gaseous Te2, name: ditellurium by binary-encounter-Bethe (BEB) theory on G0W0 levels//ωB97X-D3(BJ) (remark: not checked against measurements) → σ_ion (total, electron impact, 70 eV) 11.3 Å², σ_ion (total, electron impact, 100 eV) 9.99 Å², σ_ion (total, electron impact, 200 eV) 6.97 Å², σ_ion (total, electron impact, 500 eV) 3.71 Å², σ_ion (total, electron impact, 1000 eV) 2.16 Å²
the reaction CCN* → CN* + C* on Ni/Si-terminated NiSi(111) by harmonic transition-state theory on rev-vdW-DF2 (remark: this method missed its lab check on barriers; the surface itself rearranges) → log10(k_rev/s⁻¹) at 300 °C, per site at unit coverages 0.7
bare Pt(111), reaction WCl4* → WCl3* + Cl* (further dissociation; following WCl5 → WCl4* + Cl*; the grafted W is bonded to three Pt of the surface), 1.07 nm² cell by transition-state theory on RPBE//r2SCAN+rVV10 (remark: not checked against measurements; its electronic state is in doubt) → log10(k/s⁻¹) at 100 °C 11.7, log10(k/s⁻¹) at 200 °C 11.8, log10(k/s⁻¹) at 300 °C 12.0, log10(k/s⁻¹) at 400 °C 12.1
Ir (Fm-3m), randomly placed V atoms on Ir sites, defect-to-lattice-site ratio 12.0:100 by PBEsol → typical V–V nearest-neighbor distance 2.80 Å, typical interatomic distance from vanadium to the closest iridium atom 2.62 Å, typical Ir–Ir nearest-neighbor distance 2.66 Å
hexagonal La2O3 (P-3m1), oxygen-site vacancy complexed with aluminum replacing lanthanum, charge +2, at a 6-fold site of O, 4-fold site of O and a 4-fold site of O, C1 symmetry, local vibrational mode: the 2nd highest of 4, mainly a stretch of O-Al by RPBE at r2SCAN's lattice (remark: its lab check passed, but had no case like this) → ν_harm 634 cm-1
Si3N4/GaN stack with interfaces on the polar GaN faces, N atom (bonded to 4 Si at 1.86 to 1.95 Å; 3.2 Å from the defect's centre; 3.8 Å into the amorphous Si3N4 from the interface at the Ga face (0001) of GaN) at an N vacancy (charge +1; 5.3 Å into the amorphous Si3N4 from the interface at the N face (000-1) of GaN) in a stack by HSE06 (remark: one small model of the interface; includes a wider rearrangement of the stack; atoms move off their sites; a bond of the stack has broken) → IAO-derived net atomic charge q(N) in the ground state -0.98 e
single Nb atom adsorbed on Si(111) with a monolayer of H (one atop each top-layer Si atom), adsorbate–surface reactions permitted by rev-vdW-DF2 (remark: the same calculation in r2SCAN+rVV10 missed its lab check; it reacts with the surface, and a lower structure may well be missing; the program warned about an electronic state) → binding energy relative to the free atom (positive = bound) 4.34 eV
amorphous InGaO_x (In/Ga = 1/2), Ga atom (bonded to 5 O; 3.92 Å from the defect) (the lower in shift of 2 such) at an O vacancy holding one H (charge +1; as H on metal; the missing O was bonded to 3 In and 1 Ga; nearest metals Ga at 1.9 Å, In at 2.1 Å, In at 2.3 Å, In at 2.7 Å and In at 3.6 Å) by r²SCAN (remark: not checked against measurements; a learned potential made the glass; without the cell's charged background, about 0.2 eV higher per unit of positive charge; with the core hole its sign may differ) → initial-state chemical shift of the Ga 1s binding energy from its mean in the defect-free film -0.18 eV, initial-state gallium 1s core-electron binding energy minus that of the same atom without the defect 0.02 eV
C (Fd-3m), single vacancy complexed with oxygen at a substitutional site, μ_tot(q = -1) = 3 μB, μ_tot(q = -2) = 2 μB by HSE06 (remark: the spin is unsure) → (-/2-) thermodynamic transition level above the valence band edge 4.88 eV, (-/2-) thermodynamic transition level below the conduction band edge 0.41 eV
amorphous 1:3:2 indium-gallium-zinc oxide, Zn atom (with a share of the trapped electrons; neighbours O at 1.94 and 1.98 Å; nearest metal Ga at 2.43 Å; 1.22 Å from the defect) at an O vacancy with one H 3.9 Å away (charge -1; as H on metal; the missing O was bonded to 2 Ga and 1 Zn; the metals nearest to the vacant site are Zn at 1.2 Å, Ga at 1.8 Å, Ga at 2.2 Å, Zn at 3.1 Å and Zn at 3.6 Å) by r²SCAN (remark: a learned potential made the glass; metals trap two of the electrons, and in HSE06 such forms are almost never as stable as charge +1; includes a lasting rearrangement of the glass) → number of s electrons gained within the atom's sphere on introducing the defect 0.12
the reaction MoCp2Cl2* → Mo(cyclo[CCHCHCHCH])CpCl2* + H* on Mo(110) precovered with 1.7 (Cp) per nm², 1.75 nm² cell by rev-vdW-DF2 (remark: the barrier may be too low, as DFT didn't follow the whole path) → C-H separation at the saddle point for the dissociating bond 1.34 Å, absolute value of the transition-state imaginary frequency, frozen slab 302 cm-1, transition-state net Bader charge of the adsorbate -1.64 e, ZPE difference between transition state and initial state -0.13 eV
adsorbed CH3CCH on θ-CuAl2(101) with mixed Al/Cu termination by rev-vdW-DF2 → adsorption zero-point energy difference, adsorbed minus free state 0.06 eV, net atoms-in-molecules (AIM) charge of the adsorbate -1.40 e, work-function difference between the surface with and without the adsorbate, one adsorbate per 1.41 nm² -0.18 eV, ω_max of the adsorbate (harmonic) 2982 cm-1